Simulation summary

Formula; Space group; Theory; Remark; Result
Cu3Al2; No. 164; r2SCAN; -; "second-highest principal plasma energy divided by the highest 1; planar-surface αs 31 %; daylight transmittance at a film thickness of 10 nm 39 %; negative of the ratio of the real to the imaginary part of the permittivity at 633 nm 1.24; R(633 nm) 76 %; reflectance contrast between polarisations at 633 nm 0 points"
ScAl5N5; No. 156; r2SCAN; -; "second-highest principal plasma energy divided by the highest 1; planar-surface αs 77 %; daylight transmittance at a film thickness of 200 nm 6 %; negative of the ratio of the real to the imaginary part of the permittivity at 555 nm 0.00; R(555 nm) 17 %; reflectance contrast between polarisations at 555 nm 8 points"
MgCu5Cd4; P4/mmm; r2SCAN; -; "second-highest principal plasma energy divided by the highest 1; planar-surface αs 20 %; daylight transmittance at a film thickness of 10 nm 41 %; negative of the ratio of the real to the imaginary part of the permittivity at 633 nm 2.18; R(633 nm) 77 %; reflectance contrast between polarisations at 633 nm 0 points"
Ca2Al3Zr14N19; No. 160; r2SCAN; -; "second-highest principal plasma energy divided by the highest 1; planar-surface αs 51 %; daylight transmittance at a film thickness of 10 nm 40 %; negative of the ratio of the real to the imaginary part of the permittivity at 800 nm 0.00; R(800 nm) 56 %; reflectance contrast between polarisations at 800 nm 10 points"
Ti3Si2N6; No. 164; r2SCAN; -; "second-highest principal plasma energy divided by the highest 1; planar-surface αs 54 %; daylight transmittance at a film thickness of 200 nm 10 %; negative of the ratio of the real to the imaginary part of the permittivity at 555 nm 0.00; R(555 nm) 9 %; reflectance contrast between polarisations at 555 nm 3 points"
four-layer hexagonal barium ruthenium trioxide; -; r2SCAN; -; "second-highest principal plasma energy divided by the highest 1; planar-surface αs 73 %; daylight transmittance at a film thickness of 10 nm 87 %; negative of the ratio of the real to the imaginary part of the permittivity at 633 nm 0.00; R(633 nm) 14 %; reflectance contrast between polarisations at 633 nm 19 points"
Ni2RhIr2; Cmcm; r2SCAN+rVV10; -; "second-highest principal plasma energy divided by the highest 0.95; planar-surface αs 23 %; daylight transmittance at a film thickness of 10 nm 9 %; negative of the ratio of the real to the imaginary part of the permittivity at 633 nm 0.69; R(633 nm) 77 %; reflectance contrast between polarisations at 633 nm 2 points"
LiTiO2; No. 26; r2SCAN; only rough, in a semimetal; second-highest principal plasma energy divided by the highest 0.61
L12 LuAl3; -; r2SCAN; -; "second-highest principal plasma energy divided by the highest 1; planar-surface αs 40 %; daylight transmittance at a film thickness of 10 nm 12 %; negative of the ratio of the real to the imaginary part of the permittivity at 350 nm 0.63; R(350 nm) 64 %; reflectance contrast between polarisations at 350 nm 0 points"
Na2Au2Zn; No. 139; r2SCAN; -; "second-highest principal plasma energy divided by the highest 0.52; planar-surface αs 27 %; daylight transmittance at a film thickness of 10 nm 87 %; negative of the ratio of the real to the imaginary part of the permittivity at 633 nm 10.42; R(633 nm) 77 %; reflectance contrast between polarisations at 633 nm 30 points"
BaNd3CuTe4; No. 160; r2SCAN; -; "second-highest principal plasma energy divided by the highest 0.98; planar-surface αs 64 %; daylight transmittance at a film thickness of 10 nm 55 %; negative of the ratio of the real to the imaginary part of the permittivity at 633 nm 0.00; R(633 nm) 27 %; reflectance contrast between polarisations at 633 nm 6 points"
Ca3LaIr; Pm-3m; r2SCAN; -; "second-highest principal plasma energy divided by the highest 1; planar-surface αs 46 %; daylight transmittance at a film thickness of 10 nm 28 %; negative of the ratio of the real to the imaginary part of the permittivity at 633 nm 0.00; R(633 nm) 48 %; reflectance contrast between polarisations at 633 nm 0 points"
LiPdTe2; No. 166; r2SCAN; -; "second-highest principal plasma energy divided by the highest 1; planar-surface αs 41 %; daylight transmittance at a film thickness of 10 nm 41 %; negative of the ratio of the real to the imaginary part of the permittivity at 532 nm 0.40; R(532 nm) 53 %; reflectance contrast between polarisations at 532 nm 12 points"
Th2Te5; No. 12; r2SCAN+D4; -; "second-highest principal plasma energy divided by the highest 0.31; planar-surface αs 62 %"
SrZn3Al2; No. 191; r2SCAN; -; "second-highest principal plasma energy divided by the highest 0.94; planar-surface αs 31 %; daylight transmittance at a film thickness of 10 nm 16 %; negative of the ratio of the real to the imaginary part of the permittivity at 350 nm 1.00; R(350 nm) 67 %; reflectance contrast between polarisations at 350 nm 7 points"
thorium monotelluride (ThTe); No. 225; r2SCAN+rVV10; -; "second-highest principal plasma energy divided by the highest 1; planar-surface αs 38 %; daylight transmittance at a film thickness of 10 nm 58 %; negative of the ratio of the real to the imaginary part of the permittivity at 633 nm 1.01; R(633 nm) 59 %; reflectance contrast between polarisations at 633 nm 0 points"
Th4GeTeSe2; No. 123; r2SCAN+rVV10; -; "second-highest principal plasma energy divided by the highest 1; planar-surface αs 43 %; daylight transmittance at a film thickness of 10 nm 55 %; negative of the ratio of the real to the imaginary part of the permittivity at 633 nm 0.32; R(633 nm) 42 %; reflectance contrast between polarisations at 633 nm 0 points"
cubic perovskite BaMoO3; -; r2SCAN; -; "second-highest principal plasma energy divided by the highest 0.37; planar-surface αs 51 %; daylight transmittance at a film thickness of 200 nm 1 %; negative of the ratio of the real to the imaginary part of the permittivity at 555 nm 1.16; R(555 nm) 51 %"
BiTe; R3m; r2SCAN+rVV10; -; "second-highest principal plasma energy divided by the highest 1; planar-surface αs 37 %; negative of the ratio of the real to the imaginary part of the permittivity at 350 nm 1.38; R(350 nm) 74 %; reflectance contrast between polarisations at 350 nm 6 points"
Sc6CrS8; I4/mmm; r2SCAN; -; "second-highest principal plasma energy divided by the highest 1; planar-surface αs 55 %; daylight transmittance at a film thickness of 200 nm 8 %; negative of the ratio of the real to the imaginary part of the permittivity at 555 nm 0.00; R(555 nm) 8 %; reflectance contrast between polarisations at 555 nm 4 points"
Ca5As3; No. 193; r2SCAN; only rough, in a semimetal; second-highest principal plasma energy divided by the highest 0.47
Cu8Al2Si; C2/m; r2SCAN; -; "second-highest principal plasma energy divided by the highest 0.99; planar-surface αs 27 %; daylight transmittance at a film thickness of 10 nm 31 %; negative of the ratio of the real to the imaginary part of the permittivity at 633 nm 0.66; R(633 nm) 63 %; reflectance contrast between polarisations at 633 nm 6 points"
Mg4Cu15Ag5CdZn15; No. 166; r2SCAN; -; "second-highest principal plasma energy divided by the highest 1; planar-surface αs 19 %; daylight transmittance at a film thickness of 10 nm 51 %; negative of the ratio of the real to the imaginary part of the permittivity at 633 nm 6.10; R(633 nm) 92 %; reflectance contrast between polarisations at 633 nm 1 points"
AlB2-type yttrium disilicide; -; r2SCAN; -; "second-highest principal plasma energy divided by the highest 1; planar-surface αs 30 %; daylight transmittance at a film thickness of 10 nm 21 %; negative of the ratio of the real to the imaginary part of the permittivity at 633 nm 0.85; R(633 nm) 71 %; reflectance contrast between polarisations at 633 nm 26 points"
U2Fe2C3; C2/m; r2SCAN; only rough, in a semimetal; second-highest principal plasma energy divided by the highest 0.64
NaCl-type tin monoarsenide; -; r2SCAN+rVV10; -; "second-highest principal plasma energy divided by the highest 1; planar-surface αs 25 %; daylight transmittance at a film thickness of 10 nm 8 %; negative of the ratio of the real to the imaginary part of the permittivity at 633 nm 0.27; R(633 nm) 74 %; reflectance contrast between polarisations at 633 nm 0 points"
Li2BaMg4; No. 139; r2SCAN; -; "second-highest principal plasma energy divided by the highest 0.86; planar-surface αs 28 %; daylight transmittance at a film thickness of 10 nm 29 %; negative of the ratio of the real to the imaginary part of the permittivity at 350 nm 1.64; R(350 nm) 68 %; reflectance contrast between polarisations at 350 nm 7 points"
Li3NiS8; R-3; r2SCAN; -; "second-highest principal plasma energy divided by the highest 1; planar-surface αs 63 %; daylight transmittance at a film thickness of 10 nm 70 %; negative of the ratio of the real to the imaginary part of the permittivity at 633 nm 0.21; R(633 nm) 36 %; reflectance contrast between polarisations at 633 nm 2 points"
K2In2BiAs; No. 99; r2SCAN+rVV10; -; "second-highest principal plasma energy divided by the highest 1; planar-surface αs 56 %; daylight transmittance at a film thickness of 10 nm 38 %; negative of the ratio of the real to the imaginary part of the permittivity at 1550 nm 0.56; R(1550 nm) 56 %; reflectance contrast between polarisations at 1550 nm 47 points"
gallium bismide (GaBi); No. 129; r2SCAN+rVV10; -; "second-highest principal plasma energy divided by the highest 1; planar-surface αs 43 %; daylight transmittance at a film thickness of 10 nm 14 %; negative of the ratio of the real to the imaginary part of the permittivity at 633 nm 0.00; R(633 nm) 52 %; reflectance contrast between polarisations at 633 nm 1 points"
Te5Se; No. 139; r2SCAN+rVV10; -; "second-highest principal plasma energy divided by the highest 1; planar-surface αs 3 %; daylight transmittance at a film thickness of 10 nm 28 %; negative of the ratio of the real to the imaginary part of the permittivity at 633 nm 10.85; R(633 nm) 97 %; reflectance contrast between polarisations at 633 nm 1 points"
Cu3Se4; No. 164; r2SCAN+rVV10; -; "second-highest principal plasma energy divided by the highest 0.94; planar-surface αs 45 %; daylight transmittance at a film thickness of 10 nm 42 %; negative of the ratio of the real to the imaginary part of the permittivity at 633 nm 0.40; R(633 nm) 47 %; reflectance contrast between polarisations at 633 nm 30 points"